CoFe, (110)-oriented film, about 10 Å thick, with platinum in place of the outermost iron | GGA-PBE | E_vac − EF: 5.3 eV
(1 1 1)-oriented L12 Pt3Ni surface (Pm-3m, no. 221), 6.7 Å thick | GGA-PBE (remark: not the ground state) | E_vac − EF: 5.5 eV